Computed values

When CuAu-type In0.5Ga0.5P is calculated with AM05, the formation energy referenced to the F-43m phases of GaP and InP is 25.18 meV/atom.
We ran PET-OMat-S (machine-learned potential) on ordered In0.75Ga0.25P (P-43m, no. 215) and found that its formation energy referenced to the F-43m phases of GaP and InP is 14.27 meV/atom.